gas-phase ligand exchange NiCp(NO) + Al(CH3)3 → Ni(CH3)(NO) + Al(CH3)2Cp by ωB97X-D3(BJ) (remark: spin-contaminated) -> first reactant's reacting Ni–C bond length 2.14 Å, Ni–C Mayer bond order in the first reactant (reacting bond) 1.74, net charge on the Ni atom in reactant 1 by Hirshfeld partitioning 0.17 e
transition state of the gas-phase protolysis NiCp2 + CH3SH → Ni(CH3S)Cp + CpH, on the triplet surface by ωB97X-D3(BJ) -> r(Ni–C) for the bond being broken 2.37 Å, MBO(Ni–C) for the breaking bond 0.71, r(H–S) for the bond being broken 1.71 Å, MBO(H–S) for the breaking bond 0.43, distance between the Ni and S atoms of the bond being made 2.28 Å, Mayer bond order between the bond-forming Ni and S atoms 0.71